When HoYRu2B4 [Pmc21] is calculated with isotropic Eliashberg theory in r2SCAN, the superconducting critical temperature Tc (isotropic Migdal–Eliashberg, r2SCAN) is 21.1 K.